Computed values

When Ge3Si (P-4m2) is calculated with MACE-MPA-0 (machine-learned potential), the K0 is 76 GPa. We ran PET-OMat-S (machine-learned potential) on hafnium zirconium nitride (HfZrN2) (P3m1) and found that its K0 is 237 GPa.